Calculated properties

We ran AM05 on Pb5Bi2OSe (P4/mmm) and found that its density of electronic states g(E) within roughly 0.2 eV on either side of the Fermi level is 0.226 states/eV per atom.
We ran DFT-HSE06 on tetragonal Al4Co2RhRu (#139) (-1.5% (001) biaxial strain) and found that its volume is 11.9 Å³/atom.
We ran GW (G0W0@HSE06) on K2HgSe2 (C2/m) and found that its theoretical bandgap is 3.67 eV.
We ran rev-vdW-DF2 on trigonal SnSiTe3 (#162) and found that its volume is 31.2 Å³/atom.
We ran WC on BaHfPd2Sb2 (P-3m1) (remark: doubtful: it includes the strain energy of another functional's geometry) and found that its formation energy from the elements is -0.86 eV per atom.
When monoclinic Cu7Co (#10) is calculated with EAM (force field), the Hill shear modulus is 51.20 GPa, the E_Hill is 136.3 GPa, the ν_VRH is 0.331, the speed of sound (longitudinal, polycrystalline) is 4.772 km s⁻¹, the polycrystalline shear wave velocity is 2.397 km s⁻¹ and the Debye temperature from elastic constants is 352.2 K.
We ran rSCAN on cubic AlWBa2O6 (#225) and found that its density of electronic states g(E) within roughly 0.2 eV on either side of the Fermi level is 0.503 states/eV per atom.
We ran DFT-r2SCAN on rhombohedral Au2Ti2C (#166) and found that its compression modulus is 156 GPa.